Computed values

When Al$_{2}$BeMgTe$_{5}$ in Cm is calculated with r2SCAN, the magnetic moment is 0.00 μB/atom.
When PbBa$_{2}$Cl$_{6}$ in Fmm2 is calculated with r2SCAN, the magnetic moment is 0.00 μB/atom.